First-principles data

Within DFT-r2SCAN, a Pt substitutional on Cu (Pt_Cu) in cubic Cu3N (copper nitride) [Pm-3m, no. 221] (1 in 24) is found to have a calculated HOMO-LUMO gap of 0.000 eV. S substituting for P in ZnSnPSb [Cc] (1 in 8) was studied in DFT-PBEsol, where its calculated HOMO-LUMO gap equals 0.000 eV. Al substituting for In (site 6 of 6) in In6GaAs7 [Cm] (1 in 18) was studied in rMS-RPBEl, where its calculated HOMO-LUMO gap equals 0.000 eV. Within WC, the neutral Ag vacancy (V_Ag) in a sheet of Ag2RuBr6 (silver ruthenium bromide) (36-atom cell) is found to have a calculated HOMO-LUMO gap of 0.000 eV. A neutral Sn-on-Zn antisite in Zn2SnSi2O8 [C2/m] (26-atom cell) was studied in DFT-PBEsol, where its calculated HOMO-LUMO gap equals 0.712 eV. The neutral Ta vacancy (V_Ta) (site 2 of 2) in monoclinic TaNbP2 (tantalum niobium phosphide) [C2, no. 5] (36-atom cell) was studied in DFT-HSE06, where its calculated HOMO-LUMO gap equals 0.000 eV. CdHgSTe [Cm] (under +1.5% of biaxial strain in the (11-20) plane (on the ordered crystal's own axes)) was studied in DFT-PBEsol, where its calculated HOMO-LUMO gap equals 0.000 eV. The neutral S vacancy (V_S) in monoclinic KFeSSe [P2, no. 3] (32-atom cell) was studied in DFT-PBEsol (remark: doubtful: it relaxed to a cell whose proportions differ from the given one's by over 8%), where its calculated HOMO-LUMO gap equals 0.159 eV. Within LC-ωPBE, a neutral Zn vacancy in K2ZnPo2 [Ibam] (30-atom cell) is found to have a calculated HOMO-LUMO gap of 5.215 eV. Within DFT-HSE06, Bi substituting for Te (site 5 of 6) in Cd5ZnTe6 [Pm] (1 in 12) is found to have a calculated HOMO-LUMO gap of 0.000 eV. Within CAM-B3LYP, rhombohedral Ba3SeF3 [R-3, no. 148] is found to have a calculated HOMO-LUMO gap of 3.397 eV. An Au substitutional on Ni (Au_Ni) in monoclinic Ti3Ni4Ge2Si2 [C2/m, no. 12] (1 in 12) was studied in DFT-HSE06, where its calculated HOMO-LUMO gap equals 0.000 eV. A neutral Se-on-Ge antisite (site 2 of 3) in Ge3Sb2Se2Te4 [Cm] (33-atom cell) was studied in r2SCAN+rVV10, where its calculated HOMO-LUMO gap equals 0.000 eV. Within DFT (LDA), a P substitutional on Se (P_Se) (next to 2 Pb and 4 Sn) in triclinic PbSnSe2 (lead tin selenide) [P-1, no. 2] (1 in 12) is found to have a calculated HOMO-LUMO gap of 0.000 eV. Within DFT-r2SCAN, a C substitutional on N (C_N) in monoclinic Ga6NP2As3 [Pm, no. 6] (1 in 4) is found to have a calculated HOMO-LUMO gap of 0.000 eV. Si substituting for As (site 1 of 3) in AgGe2As3 [Cc] (1 in 18) was studied in DFT-HSE06, where its calculated HOMO-LUMO gap equals 0.000 eV.